At the SevenNet-l3i5 (machine-learned potential) level, Cu3SbS4 (Amm2) (Ima2 ordered phase) shows a shear modulus (Hill average) of 13.52 GPa, a Young's modulus (Hill average) of 37.63 GPa, a highest zone-centre vibration of the computed cell of 284.9 cm⁻¹, a Poisson's ratio (Hill average) of 0.392, a longitudinal speed of sound in a polycrystal of 4.012 km/s and a transverse speed of sound in a polycrystal of 1.689 km/s. At the MACE-MPA-0+D3(BJ) (machine-learned potential) level, Pb3Mg2S4Se (R3m) shows a shear modulus (Hill average) of 29.05 GPa, a Young's modulus (Hill average) of 75.14 GPa, an elastic constant C11 of 89.28 GPa, an elastic constant C12 of 38.80 GPa, an elastic constant C13 of 47.78 GPa and an elastic constant C33 of 101.5 GPa. According to PET-OMat-S (machine-learned potential), Fe3Co4Ni5 (Pmm2) has a shear modulus (Hill average) of 89.21 GPa, a Young's modulus (Hill average) of 229.3 GPa, a Poisson's ratio (Hill average) of 0.285, a longitudinal speed of sound in a polycrystal of 5.818 km/s, a transverse speed of sound in a polycrystal of 3.189 km/s and an elastic Debye temperature of 476.1 K. At the PET-OMat-S (machine-learned potential) level, BaAg2AlSe4 (I222) shows a shear modulus (Hill average) of 11.21 GPa, a Young's modulus (Hill average) of 30.65 GPa, a Poisson's ratio (Hill average) of 0.367, a longitudinal speed of sound in a polycrystal of 3.141 km/s, a transverse speed of sound in a polycrystal of 1.439 km/s and an elastic Debye temperature of 161.6 K. According to r2SCAN meta-GGA, BaRhO6Br (P312) (on the lattice of BaRhO6I) has a shear modulus (Hill average) of 41.37 GPa, a Young's modulus (Hill average) of 105.6 GPa, an elastic constant C11 of 173.6 GPa, an elastic constant C12 of 68.12 GPa, an elastic constant C13 of 35.44 GPa and an elastic constant C33 of 111.4 GPa. At the EAM (force field) level, Au3Cu (Pmmn) shows a shear modulus (Hill average) of 16.84 GPa, a Young's modulus (Hill average) of 49.12 GPa, an energy relative to the Pm-3m structure of -1.99 meV/atom, a Poisson's ratio (Hill average) of 0.459, a longitudinal speed of sound in a polycrystal of 3.523 km/s and a transverse speed of sound in a polycrystal of 0.972 km/s. According to PET-OMAD-S (machine-learned potential), LaY3Si4 (Cm) (Cm ordering, 44% unlike pairs) has a shear modulus (Hill average) of 52.28 GPa, a Young's modulus (Hill average) of 128.6 GPa, a highest zone-centre vibration of the computed cell of 370.9 cm⁻¹, an energy relative to the Amm2 order with 39% unlike pairs of -9.051 meV/atom, a Poisson's ratio (Hill average) of 0.230 and a longitudinal speed of sound in a polycrystal of 5.525 km/s. According to MACE-MPA-0 (machine-learned potential), AlSnSb (P-3m1) has a shear modulus (Hill average) of 11.69 GPa, a Young's modulus (Hill average) of 32.22 GPa, an elastic constant C11 of 68.29 GPa, an elastic constant C12 of 38.21 GPa, an elastic constant C13 of 31.12 GPa and an elastic constant C33 of 59.97 GPa. According to MACE-MPA-0 (machine-learned potential), Mn2Pd3Ni (C2/m) has a shear modulus (Hill average) of 55.41 GPa, a Young's modulus (Hill average) of 146.2 GPa, a Poisson's ratio (Hill average) of 0.319, a longitudinal speed of sound in a polycrystal of 4.752 km/s, a transverse speed of sound in a polycrystal of 2.448 km/s and an elastic Debye temperature of 333.9 K. According to PET-OMAD-S (machine-learned potential), Ir7Sn (Fm-3m) has a shear modulus (Hill average) of 183.9 GPa, a Young's modulus (Hill average) of 457.1 GPa, an elastic constant C11 of 485.1 GPa, an elastic constant C12 of 202.1 GPa, an elastic constant C44 of 219.1 GPa and a Poisson's ratio (Hill average) of 0.243. At the SevenNet-l3i5 (machine-learned potential) level, Ag8Co (I4/mmm) (remark: not the ground state) shows a shear modulus (Hill average) of 29.55 GPa, a Young's modulus (Hill average) of 81.35 GPa, an elastic constant C11 of 158.8 GPa, an elastic constant C12 of 72.02 GPa, an elastic constant C13 of 98.84 GPa and an elastic constant C33 of 130.0 GPa. According to PET-OMat-S (machine-learned potential), Mg4Ni3In (P4/mmm) has a shear modulus (Hill average) of 30.49 GPa, a Young's modulus (Hill average) of 80.37 GPa, an elastic constant C11 of 111.9 GPa, an elastic constant C12 of 42.42 GPa, an elastic constant C13 of 68.15 GPa and an elastic constant C33 of 81.16 GPa. According to PET-OMat-S (machine-learned potential), Ni5AgP (P4/mmm) has a shear modulus (Hill average) of 60.91 GPa, a Young's modulus (Hill average) of 163.3 GPa, an elastic constant C11 of 233.7 GPa, an elastic constant C12 of 148.9 GPa, an elastic constant C13 of 132.4 GPa and an elastic constant C33 of 238.3 GPa. According to EAM (force field), FeCo3Pt3 (Cm) has a shear modulus (Hill average) of 55.61 GPa, a Young's modulus (Hill average) of 153.2 GPa, a Poisson's ratio (Hill average) of 0.378, a longitudinal speed of sound in a polycrystal of 4.275 km/s, a transverse speed of sound in a polycrystal of 1.896 km/s and an elastic Debye temperature of 274.2 K. According to MACE-MPA-0 (machine-learned potential), ScRhPb (Pnma) has a shear modulus (Hill average) of 22.36 GPa, a Young's modulus (Hill average) of 61.21 GPa, a Poisson's ratio (Hill average) of 0.369, a longitudinal speed of sound in a polycrystal of 3.385 km/s, a transverse speed of sound in a polycrystal of 1.542 km/s and an elastic Debye temperature of 187.9 K. At the PET-MAD-S 1.6 (machine-learned potential) level, CsNa2Bi (Pmmn) (on the lattice of RbNa2Bi) (remark: doubtful: it relaxed to a cell whose proportions differ from the given one's by over 8%) shows a shear modulus (Hill average) of 5.92 GPa, a Young's modulus (Hill average) of 15.14 GPa, a Poisson's ratio (Hill average) of 0.278, a longitudinal speed of sound in a polycrystal of 2.120 km/s, a transverse speed of sound in a polycrystal of 1.175 km/s and an elastic Debye temperature of 116.4 K. According to MACE-MPA-0 (machine-learned potential), CGeSi3 (C2/m) has a shear modulus (Hill average) of 40.41 GPa, a Young's modulus (Hill average) of 104.1 GPa, a Poisson's ratio (Hill average) of 0.288, a Vickers hardness (empirical estimate) of 6.102 GPa, a longitudinal speed of sound in a polycrystal of 6.316 km/s and a transverse speed of sound in a polycrystal of 3.446 km/s. According to PET-OMat-S (machine-learned potential), TlSnBi (R3m) has a shear modulus (Hill average) of 9.63 GPa, a Young's modulus (Hill average) of 24.31 GPa, a Poisson's ratio (Hill average) of 0.263, a longitudinal speed of sound in a polycrystal of 1.923 km/s, a transverse speed of sound in a polycrystal of 1.091 km/s and an elastic Debye temperature of 109.0 K. At the rVV10 level, carbon bisulfide (CS2) (P42/mnm) shows a shear modulus (Hill average) of 1.86 GPa, a Young's modulus (Hill average) of 5.17 GPa, an elastic constant C11 of 7.91 GPa, an elastic constant C12 of 7.34 GPa and an elastic constant C13 of 6.75 GPa. According to BEEF-vdW, HfPtSSe3 (Pm) has a shear modulus (Hill average) of 12.78 GPa, a Young's modulus (Hill average) of 31.87 GPa and a Poisson's ratio (Hill average) of 0.247. According to MACE-MPA-0 (machine-learned potential), ordered Cs1.5Na1.5Sb (P3m1) has a shear modulus (Hill average) of 6.33 GPa, a Young's modulus (Hill average) of 15.64 GPa, an elastic constant C11 of 25.20 GPa, an elastic constant C12 of 7.86 GPa, an elastic constant C13 of 4.94 GPa and an elastic constant C33 of 11.04 GPa. According to SevenNet-l3i5 (machine-learned potential), Y2CoPt (P4/mmm) (at the lattice parameters of Y2CoNi) has a shear modulus (Hill average) of 19.74 GPa, a Young's modulus (Hill average) of 56.00 GPa, an elastic constant C11 of 157.3 GPa, an elastic constant C12 of 85.87 GPa, an elastic constant C13 of 95.88 GPa and an elastic constant C33 of 162.7 GPa. According to PET-OMat-S (machine-learned potential), Ca2LiGa3Al4 (P-4m2) (at the lattice parameters of Ca2CuGa3Al4) has a shear modulus (Hill average) of 35.76 GPa, a Young's modulus (Hill average) of 89.07 GPa, an elastic constant C11 of 97.68 GPa, an elastic constant C12 of 34.20 GPa, an elastic constant C13 of 35.40 GPa and an elastic constant C33 of 122.4 GPa. According to MACE-MPA-0 (machine-learned potential), V6MnCo (Cmmm) (Cmmm order) has a shear modulus (Hill average) of 59.48 GPa, a Young's modulus (Hill average) of 162.7 GPa, a highest zone-centre vibration of the computed cell of 267.1 cm⁻¹, an energy relative to the P4/mmm order of 2.579 meV/atom, a Poisson's ratio (Hill average) of 0.368 and a longitudinal speed of sound in a polycrystal of 6.428 km/s.